A surface Ge atom (bonded to 3 Ge; 0.8 Å below the surface's top heavy atom; one of 4 alike) of bare Ge(100), with buckled dimers (p(2×2)) was studied in r2SCAN on r2SCAN+rVV10 geometries (remark: less sure, as electrons probably drifted into a level that the hole pulls down), where its final-state Bader charge of Ge, including the core-hole charge equals -0.28 e.